Simulation summary

compound	symmetry	system	method	result
beta-Si3N4	-	+4.5% shear strain between [11-20] and [1-100]	GGA-PBEsol	average nearest-neighbour interatomic distance 1.735 Å; distance from silicon to the closest atom in its first coordination shell 1.729 Å; longest Si bond length in the first coordination shell 1.752 Å
Nb2SiC	P4/mmm	+2% biaxial strain in the (001) plane, other dimensions held	GGA-PBE	average nearest-neighbour interatomic distance 2.424 Å; distance from niobium to the closest atom in its first coordination shell 2.424 Å; longest Nb bond length in the first coordination shell 2.467 Å
HfTiSiGe	Pm	-3% biaxial strain in the (001) plane, other dimensions held	GGA-PBEsol	average nearest-neighbour interatomic distance 2.481 Å; distance from hafnium to the closest atom in its first coordination shell 2.550 Å; longest Hf bond length in the first coordination shell 2.817 Å
naquite (FeSi)	-	+2% biaxial strain in the (111) plane, other dimensions held	GGA-PBEsol	average nearest-neighbour interatomic distance 2.291 Å; distance from iron to the closest atom in its first coordination shell 2.270 Å; longest Fe bond length in the first coordination shell 2.768 Å